When Zr8NbSi7O32 (I-4) is calculated with r2SCAN, the maximum local magnetic moment is 0.37 Bohr magnetons, the magnetisation μ_0M is 0.00 T and the E(lowest non-FM order) − E(FM) is -5 meV per magnetic atom.
When Zr5Ga3 (P63/mcm) is calculated with r2SCAN+rVV10, the volume per atom is 20.2 Å3/atom.
We ran r2SCAN on HgBe2Se3 (Cmc21) (ISPIN = 1) and found that its heat of formation is -0.69 eV per atom.
When the (211) surface of Hf2ZrSi2 (P4/mbm) is calculated with r2SCAN, the surface energy is 2.04 J m-2.
We ran r2SCAN on the (310) surface of Sr2PdAl2 (Immm) and found that its surface energy is 0.67 J m-2.
When MgTi3 (Pm-3m) is calculated with r2SCAN, the volume per atom is 18.2 Å3/atom.
When Zr2SiAsTe2 (P-4m2) is calculated with r2SCAN+rVV10, the heat of formation is -0.98 eV per atom.
When Cu2GaAlTe4 (I-4) is calculated with r2SCAN, the volume per atom is 27.3 Å3/atom.